Simulation summary

compound & symmetry & case & theory & carbon-13 contact hyperfine coupling [MHz] & axial component b of the carbon-13 hyperfine tensor (A∥ = a + 2b) [MHz] & spin-up minus spin-down electron count in the atom's Voronoi cell [electrons] \\
\hline
3C-SiC & F-43m & P on Si's site next to a vacancy of C, 3C polytype, charge +2, spin 1/2, about C3v symmetry, nucleus: C with 4 Si at 1.84 to 1.91 Å, 4.87 Å from the atom with the most spin, mean of 3 alike & PBEsol on HSE06 geometries & 6.58 & 3.27 & 0.031 \\
diamond (C) & - & Al on a lattice site neighboring the vacancy (Al$_\text{C}$–Vac$_\text{C}$), charge -1, spin 1, about D3d symmetry, nucleus: C with 3 C at 1.51 to 1.52 Å and 1 Al at 2.02 Å, with the most spin, mean of 6 alike & PBEsol on HSE06 geometries & 36.5 & 11.9 & 0.212 \\